Calculated properties

| crystal | space group | theory | remark | hole mass (harmonic mean over directions) [m_e] |
|---|---|---|---|---|
| Cu<sub>2</sub>MnS<sub>2</sub>Se<sub>2</sub>Ti | Fmm2 | r2SCAN | not the ground state; doubtful | 0.602 |
| BiCl<sub>6</sub>Li<sub>2</sub>Rb | R-3 | AM05 | - | 3.064 |
| CsAgC2 | P4/mmm | rMS-RPBEl | doubtful | 1.039 |
| C<sub>2</sub>HfSi | P6<sub>3</sub>mc | WC | - | 0.378 |
| Cs<sub>3</sub>NbSe<sub>3</sub>Te | R3m | LDA | - | 1.387 |
| Cs2PdS2 | Immm | SCAN | - | 1.226 |
| ordered ScOBr<sub>0.5</sub>I<sub>0.5</sub> | P4mm | r2SCAN+D3(BJ) | - | 0.578 |
| ordered KVBr<sub>2.5</sub>Cl<sub>0.5</sub> | Amm2 | r2SCAN+rVV10 | not the ground state; doubtful | 2.625 |
| AuGaHf | F-43m | WC | - | 0.744 |
| K<sub>2</sub>Nb<sub>3</sub>O<sub>9</sub>Rb | P3m1 | mBJ | doubtful | 2.132 |
| SrPbBrCl3 | Pmm2 | r2SCAN+rVV10 | doubtful | 1.419 |
| HfO<sub>8</sub>PbZr<sub>2</sub> | I-42m | AM05 | doubtful | 2.134 |